Calculated properties

Formula  Symmetry  Case  Functional  Remark  Result
CuSe2Y  P2/m, #10  fluorine-for-selenium substitution (F(Se)), Wyckoff position 2n (0.26, 0.5, 0.17)  HSE06  -  (+1/0) thermodynamic transition level above the valence band edge 1.58 eV; (+1/0) thermodynamic transition level below the conduction band edge 0.02 eV
AgAsMgO4  I-4, #82  silicon-for-arsenic substitution (Si(As))  HSE06  further charges may be stable  (0/-1) thermodynamic transition level above the valence band edge 1.21 eV; (0/-1) thermodynamic transition level below the conduction band edge 2.31 eV